Simulation summary

Mg4Te3S [Amm2]; MACE-MPA-0 (machine-learned potential); volume 32.5 A^3/atom
Nb4Pb3 [I4/mmm]; PET-OMat-S (machine-learned potential); volume 22.3 A^3/atom